Q: What does PBEsol give for Au4Zr2Se3S3 (Cm) (remark: without LO-TO splitting)?
A: The top zone-centre optical mode is 409 cm-1.

Q: What does PBEsol give for AgMgBi intermetallic (F-43m, cubic) (pressure: 3 GPa) (remark: without LO-TO splitting)?
A: The top zone-centre optical mode is 181 cm-1.

Q: What does SG4 give for Cd1 Cl6 Si1 (R-3, rhombohedral) (remark: without LO-TO splitting)?
A: The top zone-centre optical mode is 379 cm-1.

Task: estimate the r2SCAN+D3(BJ) result for Hf1 S4 Se2 V2 (P-3m1, trigonal) (remark: without LO-TO splitting).
Answer: top zone-centre optical mode 358 cm-1

Task: estimate the PET-OMat-S+D3(BJ) (machine-learned potential) result for Ge1 S4 Sc2 (R-3m, rhombohedral) (remark: without LO-TO splitting).
Answer: top zone-centre optical mode 377 cm-1

Task: estimate the r²SCAN result for potassium copper selenide (KCuSe) (Cmcm, orthorhombic) (in the unit cell of KCuS) (remark: without LO-TO splitting).
Answer: top zone-centre optical mode 338 cm-1

Task: estimate the r²SCAN result for Be2 P3 Sb1 Si2 (C2, monoclinic) (remark: without LO-TO splitting).
Answer: top zone-centre optical mode 572 cm-1

Q: What does HSE06 give for Cd1 Mg1 P4 Si2 (I-4, tetragonal) (remark: without LO-TO splitting)?
A: The top zone-centre optical mode is 492 cm-1.